DFT results

An Ag dopant on a Mg site (Ag_Mg) in Ca₅Mg (P6̄m2, No. 187) (1 in 4) was studied in DFT (r2SCAN), where its average DOS within approximately ±0.4 eV of the Fermi level equals 1.069 states/eV per atom.
A neutral Zr-site vacancy (V_Zr) (site 3 of 3) in Zr₅C₄N (Immm, No. 71) (30-atom cell) was studied in OFR2, where its average DOS within approximately ±0.4 eV of the Fermi level equals 0.226 states/eV per atom.
Hf3Rh2CuGaAl2 (Cm) was studied in M06-SX, where its average DOS within approximately ±0.4 eV of the Fermi level equals 0.199 states/eV per atom.
Within OFR2, neutral interstitial In (Inᵢ) in InCoF₆ (R3̄, No. 148) (32-atom cell) (remark: doubtful: the cells may differ in a second way, such as a distortion that only some of them made, so their differences needn't come from the stated change) is found to have an average DOS within approximately ±0.4 eV of the Fermi level of 0.240 states/eV per atom.
Within hybrid DFT (HSE06), a neutral Y-on-Ga antisite (5-fold site) in YGa6 (P4/nbm) (28-atom cell) is found to have an average DOS within approximately ±0.4 eV of the Fermi level of 0.270 states/eV per atom.
A Mg dopant on a Sr site (Mg_Sr) in tetragonal SrCuO₂ (1 in 8) was studied in DFT-PBEsol, where its average DOS within approximately ±0.4 eV of the Fermi level equals 0.216 states/eV per atom.
A Ge dopant on a Ga site (Ge_Ga) (next to 2 Co and 3 Ga) in LaCoGa₆ (P4/mmm, No. 123) (1 in 24) was studied in DFT (r2SCAN), where its average DOS within approximately ±0.4 eV of the Fermi level equals 0.377 states/eV per atom.
Within HISS, a Bi dopant on a Sc site (Bi_Sc) in Sc₂AsSe (P6₃/mmc, No. 194) (6.25% Bi) is found to have an average DOS within approximately ±0.4 eV of the Fermi level of 0.351 states/eV per atom.